DFT results

compound; functional; remark; result
face-centered cubic Pt (100) on cubic CsF (100); r2SCAN+rVV10; this method failed a lab check: work of separation; separation work 0.541 J/m2
scheelite-type CaWO₄ (001) on chalcopyrite CuBS₂ (101); r2SCAN+rVV10; -; "separation work 0.571 J/m2; minimum interfacial distance 1.97 Å; interface dipole (ID) -0.428 eV"
tetragonal Mo₂N (001) on cubic InAs (100); r2SCAN+rVV10; -; "minimum interfacial distance 2.62 Å; interface dipole (ID) -1.81 eV"
monolayer GaS stacked on monolayer SnS₂; r2SCAN+rVV10; -; "interlayer adhesion energy 12.5 meV Å⁻²; interlayer distance d 3.48 Å; interfacial dipole shift -0.0173 eV"